First-principles data

- Si dangling bond (backed by two Si and one O) with added H near the interface of HfO2/SiO2 on Si(001) (model 2), d = 0.6 Å into Si, interface 1: upper Si(001)/SiO₂: HSE (remark: one site in one model; shallow levels aren't counted; a lower structure may be missing) stable defect charge state q from VBM to CBM of Si 0.00 e
- OH-terminated amorphous SiO₂ (4.1 OH nm⁻²), reaction O-H* + HfI4 → O-HfI3* + HI at a full inhibitor layer of bis(dimethylamino)dimethylsilane (bound by SiMe2(NMe2)2 + H* → SiC4H12N* + C2H7N; 2.1 per nm²), less one molecule per cell,, lateral cell area 1.45 nm², under 10 Pa of gas: transition-state theory on optB88-vdW//r2SCAN+rVV10 (remark: not checked against measurements; an unconfirmed saddle; one patch of a glass that a learned potential made; the reference layer relaxed to a lower form; the slab has a lower form; with estimated vibrations) Arrhenius activation energy Ea with the adsorbed state as initial state, T = 250 °C 0.43 eV, log10 of the forward rate constant from the adsorbed state (s⁻¹) at 250 °C 9.0, log10 of the backward rate constant (s⁻¹) at 250 °C 10.1, log10 of the reactive uptake coefficient at 250 °C -1.4
- substitutional Pt atom in the top layer of Rh(100): BEEF-vdW on rescaled rev-vdW-DF2 geometries (remark: the same calculation in rev-vdW-DF2 missed its lab check on pure metals) E_sub (Pt replacing Rh, solid Pt and Rh as references) -0.35 eV, solute segregation energy (zero at the corresponding site 3.7 Å deep, negative where this site is more stable) -0.31 eV
- MoPt2 (Immm), averaged over orientations, single crystal with fully diffuse surfaces: PBEsol + a Boltzmann size-effect model (remark: not checked against measurements; its bulk resistivity comes from a calculation that missed its lab check; the lattice has imaginary phonons at 295 K in one or more functionals) ρ(295 K) of a square wire, w = h = 5 nm 38.9 micro-ohm cm, ρ(295 K) of a square wire, w = h = 10 nm 27.8 micro-ohm cm, ρ(295 K) of a square wire, w = h = 20 nm 22.2 micro-ohm cm, ρ(295 K) of a square wire, w = h = 50 nm 19.0 micro-ohm cm
- bare TiN (100) substrate, surface Ti atom (bonded to 5 N, and to C of the adsorbate; 0.1 Å above the adsorbate-free surface's top heavy atom) beside intact adsorbed Mo(CO)6, coverage 0.86 × 10¹⁴ cm⁻²: RPBE ΔSCF on r2SCAN+rVV10 geometries (remark: its lab check passed, but had no case like this; its calibration, in a metal, may not carry over) BE(Ti 2p3/2) relative to the Fermi edge with single-line experimental calibration 454.69 eV
- B occupying an interstitial site at the (131) twin boundary of C54-structured TiSi₂, 1.37 solute atoms per nm², axes named a < b < c: LAK + Landauer transport (remark: the same calculation in r2SCAN missed its lab check on pure metals' clean boundaries; may not be converged) ΔγGB (specific resistance change from the clean GB) 0.050 fΩ m², area-normalized resistance 1.96 fΩ m², ⟨R⟩, average electron reflection probability 55.2 %, Landauer conductance divided by cross-sectional area 0.2816 ×10¹⁵ S/m²
- cleavage of the Si–C bond in Si(OH)₃-CH₂SiH₃ (model cluster for SiC or SiCO) by aqueous F⁻, no further explicit waters, etchant at 1 mol/L, associative path: DLPNO-CCSD(T)/CBS//B3LYP-D4 plus ωB97M-V/SMD solvation (remark: this method missed its lab check; the change with temperature is unreliable; B3LYP-D4 and ωB97M-V disagree, so the saddle may be misplaced; with so few waters the separated reactants lie too high, so the etchant seems too reactive) log10(k_Eyring/s⁻¹) per bond at 80 °C with 1 mol/L etchant 0.7
- aqueous cleavage of the Ga-O bond of Ga(OH)2(H2O)-OSn(OH)3 (a cluster model of an oxide of In, Ga, Zn or Sn, such as IGZO or ITO) by acid hydrolysis with H3O⁺, microsolvated by 3 additional H2O, c(etchant) = 1 mol/L, bond hydrolysis: r2SCAN-D4/SMD//B3LYP-D4 (remark: this method missed its lab check; the change with temperature is unreliable; the metal has fewer neighbors than in many solids, so may react far more easily than its film; the metal may hold too few waters; ωB97M-V's barriers on metals are below measured ones; forms with a further bridge, which can be much lower, were left out) log10(k_Eyring/s⁻¹) per bond at 80 °C with 1 mol/L etchant 5.6, log10(k_Eyring/s⁻¹) per bond at 160 °C with 1 mol/L etchant 6.6
- monoclinic ScAl₇N₈ (Cm), nickel interstitial defect, alloy with ordered site occupancies, growth conditions best suited to forming the defect, μ_Ni − μ_Ni(elemental) = 0 eV: r2SCAN with HSE06 band edges (remark: a lower state may be missing; not checked against measurements) defect formation energy at the valence band maximum (q = +2) -0.62 eV, defect formation energy at the valence band maximum (q = +1) 1.45 eV, defect formation energy at the valence band maximum (q = 0) 4.38 eV, defect formation energy at the valence band maximum (q = -1) 9.42 eV, defect formation energy at the valence band maximum (q = -2) 14.52 eV, E_form (EF at midgap) 4.13 eV
- reaction Ir(MeCp)(cod)* + O* → Ir(cyclo[C(CH2)CHCHCHCH])(cod)* + OH* on Ir(211), cod: 1,5-cyclooctadiene: harmonic transition-state theory on r2SCAN+rVV10//rev-vdW-DF2 (remark: the same calculation in rev-vdW-DF2 missed its lab check on barriers) log₁₀(k1/s⁻¹), forward step, per site with θ = 1 for each adsorbed reactant, T = 200 °C -2.5, log₁₀(k1/s⁻¹), forward step, per site with θ = 1 for each adsorbed reactant, T = 300 °C 0.1, log₁₀(k1/s⁻¹), forward step, per site with θ = 1 for each adsorbed reactant, T = 400 °C 2.0, log10 of the reverse rate coefficient in s⁻¹ per surface site at 300 °C, for unit coverages of the reacting species -7.4
- isolated slab with 6 metal-atom layers built from bulk ferroelectric Pca21 ZrO₂ in the (100) orientation, c is the polar axis, O adatoms bound as peroxide, 2 per 26 Å² on each surface: one-shot HSE06 on r2SCAN+rVV10 orbitals and geometries (remark: not checked against measurements; the k-mesh can miss a band edge) electron affinity (EA) based on the bulk conduction band edge, averaged over the top and bottom surfaces 4.14 eV
- glassy In₂O₃, O atom (bonded to 3 In at 2.05 to 2.11 Å), sample 1, generated by quenching, no defect introduced: r2SCAN with semicore states (remark: such values missed their lab check; a learned potential made the glass) ¹⁷O QCC (C_Q) 4.31 MHz